According to r2SCAN+U, CoMgF6 (R-3) has an electron effective mass along c of 39 m₀.
According to r²SCAN, RhSr3N3 (P63/m) has an E_form of -0.61 eV/atom.